1. K2 Np2 Se6 U1 (space group C2/m): r2SCAN+rVV10 dNN(U–Se) 2.85 Å, dNN(Np–Se) 2.93 Å, dNN(K–Se) 3.31 Å
2. Cu3FeCr8Se16 (space group P-4m2): r2SCAN meta-GGA dNN(Cu–Se) 2.38 Å, dNN(Fe–Se) 2.39 Å, dNN(Cr–Se) 2.49 Å
3. FrTlBr2 (space group R-3m): r2SCAN+rVV10 dNN(Tl–Br) 3.35 Å, dNN(Fr–Br) 3.63 Å
4. As4 Au2 Ba3 (space group C2/m): r2SCAN+rVV10 dNN(Au–As) 2.54 Å, As–As nearest-neighbor distance 2.56 Å, dNN(Ba–As) 3.33 Å
5. La5Sn3Br (space group P63/mcm): r2SCAN meta-GGA dNN(La–Br) 3.16 Å, dNN(La–Sn) 3.33 Å
6. Ca1 O6 P2 Tl2 (space group R-3m): r2SCAN meta-GGA dNN(P–O) 1.53 Å, dNN(Ca–O) 2.34 Å, dNN(Tl–O) 2.99 Å
7. VRh (space group Cmmm): r2SCAN meta-GGA V–V nearest-neighbor distance 2.49 Å, dNN(V–Rh) 2.53 Å
8. O2 Pb1 Zr2 (space group I4/mmm): r2SCAN meta-GGA dNN(Zr–O) 2.17 Å, dNN(Pb–Zr) 3.20 Å
9. Ca5 Sr2 (space group C2/c): r2SCAN meta-GGA Ca–Ca nearest-neighbor distance 3.91 Å, dNN(Sr–Ca) 4.03 Å
10. Al4 La1 Sc5 (space group P4/mmm): r2SCAN meta-GGA dNN(Sc–Al) 2.92 Å, La–La nearest-neighbor distance 3.37 Å
11. Bi1 Ga1 Sc2 (space group Cmcm): r2SCAN meta-GGA Ga–Ga nearest-neighbor distance 2.62 Å, dNN(Sc–Bi) 2.92 Å
12. TiP2 (space group P4/nmm): r2SCAN meta-GGA P–P nearest-neighbor distance 2.39 Å, dNN(Ti–P) 2.57 Å
13. CsKEu2Bi2 (space group P4mm): r2SCAN+rVV10 dNN(Eu–Bi) 3.31 Å, dNN(K–Bi) 3.70 Å, dNN(Cs–Bi) 3.76 Å
14. K3 O6 Pd1 Sr2 (space group C2/m): r2SCAN meta-GGA dNN(Pd–O) 2.05 Å, dNN(Sr–O) 2.48 Å, dNN(K–O) 2.63 Å
15. Co1 Ge1 Hf1 (space group Pnma): r2SCAN meta-GGA dNN(Co–Ge) 2.37 Å, dNN(Hf–Co) 2.75 Å
16. Ge6 Mg4 Rh7 (space group Im-3m): r2SCAN meta-GGA dNN(Rh–Ge) 2.52 Å, dNN(Mg–Rh) 2.85 Å